compound & space group & functional & result \\
\hline
PdPtAl$_4$ & P4/mmm, tetragonal & the RPA on formation and cohesion (on r2SCAN's orbitals) & formation energy by the RPA -0.76 eV per atom; cohesive energy by the RPA 4.44 eV per atom \\
AuRuF$_7$ & P2$_1$/m, monoclinic & HSE06+D3 & theoretical band gap 2.12 eV \\
NaFe21O32 & C2 & r2SCAN+U & bulk modulus 173 GPa \\
NaAu$_3$Sn$_4$(0001) surface & P6$_3$mc, hexagonal & r²SCAN & surface energy 0.49 J/m2 \\